Si on Mo's site in free-standing monolayer 2H-MoTe2; HSE (remark: such sites, shapes and spins missed their lab check); Si–Te bond length to the nearest neighbor (q = -1): 2.60 Å; Bader charge of the Si atom in charge state -1: 0.67 e; Si–Te bond length to the nearest neighbor (q = -2): 2.59 Å; Bader charge of the Si atom in charge state -2: 0.70 e
trigonal Te, interstitial Si atom; DD-RSH-CAM; nearest-neighbor Si-Te distance (charge state +2): 2.54 Å; nearest-neighbor Si-Te distance (charge state 0): 2.50 Å
rhombohedral Sb$_2$Te$_3$, Si dopant on a Sb site; DD-RSH-CAM; nearest-neighbor Si-Te distance (charge state -1): 2.77 Å; Δr(Si) from the lattice site, q = -1: 0.03 Å